Q: What does PBE give for a (110) slab of CoNiB [Fmmm, no. 69] (thickness t = 3.6 Å)?
A: The net magnetization is 0.44 μB/atom.

Q: What does HSE06 give for BaEuO2 [P4/mmm, no. 123]?
A: The net magnetization is 1.75 μB/atom.

Q: What does r2SCAN+rVV10 give for Fe6CoNiB8 [Pm, no. 6]?
A: The net magnetization is 0.54 μB/atom.

Task: estimate the optB88-vdW result for the (110) surface of B2 CoFe [Pm-3m] (16.1 Å film).
Answer: net magnetization 2.23 μB/atom

Q: What does HSEsol give for Fe2O3 [R-3c, no. 167]?
A: The net magnetization is 0.40 μB/atom.
Experiment gives Fe2O3 (R-3c) a saturation moment per atom of 0.002 μB (α (hematite), in a saturating field, along perpendicular to [111], weak ferromagnetic moment of canted antiferromagnet).

Task: estimate the PBEsol result for a (001) slab of CoRu [Cmcm, no. 63] (thickness t = 11.7 Å).
Answer: net magnetization 0.39 μB/atom

Q: What does AM05 give for a (010) slab of Mn2PAs [Pmc21, no. 26] (thickness t = 11.8 Å)?
A: The net magnetization is 0.89 μB/atom.

Q: What does PBE give for the (11-20) surface of AuFeSe2 [R3m] (8.2 Å film) (remark: doubtful: the cells may differ in a second way, such as a distortion that only some of them made, so their differences needn't come from the stated change)?
A: The net magnetization is 0.54 μB/atom.